{"formula": "low-density a-InGaZnO₄ model with ρ = 5.53 g·cm⁻³", "case": "Ga atom (bonded to 4 O; 3.41 Å from the defect) at interstitial H (charge -1; as a hydroxyl; nearest metals In at 2.6 Å, Ga at 2.6 Å, Ga at 3.1 Å, In at 3.3 Å and Ga at 3.4 Å)", "xc": "HSE06 on r2SCAN geometries", "remark": "such values missed their lab check; a learned potential made the glass; metals trap two of the electrons, and in HSE06 such forms are almost never as stable as charge +1", "quadrupole coupling C_Q of ⁷¹Ga [MHz]": 16.4}